compound & symmetry & system & theory & polycrystalline longitudinal sound velocity [km/s] & transverse sound velocity v$_{t}$ of the polycrystalline aggregate [km/s] & elastic Debye temperature θ$_{D}$ [K] & expt. \\
\hline
Co2PtPd & P4/mmm & - & PBEsol & 5.326 & 2.911 & 412.8 & - \\
W$_{3}$Sn & Pm-3n & - & PET-OMat-S (machine-learned potential) & 4.666 & 2.362 & 306.2 & - \\
Ti$_{3}$Sn & Pm-3m & lattice fixed to that of Sc$_{3}$Sn & PET-OMat-S (machine-learned potential) & 3.162 & 1.909 & 220.9 & - \\
CrFe$_{2}$Al & F-43m & - & SevenNet-0 (machine-learned potential) & 5.015 & 1.931 & 282.2 & - \\
MgZr$_{3}$N & Pm-3m & - & MACE-MPA-0 (machine-learned potential) & 6.103 & 3.382 & 423.9 & - \\
Fe$_{3}$IrN & Pm-3m & - & PET-OMat-S (machine-learned potential) & 4.745 & 2.413 & 358.0 & - \\
FeIr$_{3}$ & I4/mmm & - & r²SCAN & 5.305 & 2.970 & 410.5 & - \\
Ag$_{4}$InBi & F-43m & - & SevenNet-l3i5 (machine-learned potential) & 2.797 & 1.065 & 129.4 & - \\
WIrCu$_{4}$ & F-43m & - & PET-OMAD-S (machine-learned potential) & 5.039 & 2.576 & 374.0 & - \\
VCo$_{2}$Ga & Fm-3m & - & PET-OMat-S (machine-learned potential) & 6.470 & 3.664 & 530.5 & - \\
UGe3 & Pm-3m & - & MACE-MPA-0 (machine-learned potential) & 4.256 & 2.141 & 267.8 & - \\
TaPt2Ni & I4/mmm & - & HSE06 & 4.943 & 2.604 & 356.6 & - \\
WMg$_{6}$ & Fm-3m & - & PET-OMAD-S (machine-learned potential) & 5.149 & 2.950 & 351.5 & - \\
CrIr$_{3}$ & Pm-3m & - & PET-OMat-S (machine-learned potential) & 5.569 & 3.294 & 451.7 & - \\
hawleyite (CdS) & - & - & CHGNet 0.3.0 (machine-learned potential) & 3.263 & 1.098 & 125.2 & CdS (P63mc): longitudinal speed of sound = 4.5 km/s (single crystal, 300 K, piezoelectrically active mode); CdS (hexagonal, P63mc): Debye temperature = 215 K; CdS (hexagonal, class 6mm, P63mc): transverse speed of sound = 1800 m/s (piezoelectrically stiffened shear mode v4D) \\
FeCo$_{2}$Al$_{3}$ & I4/mmm & I4/mmm ordered phase, 67% dissimilar pairs & LDA & 7.804 & 4.623 & 686.5 & - \\